Calculated properties

[r²SCAN + spin-orbit coupling] Tl4CeTe4 in C2/m: hole-band spin splitting = 0.00 meV, k-linear spin-splitting coefficient of the valence band = 0.00 eV Å, energy separation of the spin-split conduction bands = 0.00 meV, spin-splitting strength α in the conduction band = 0.00 eV Å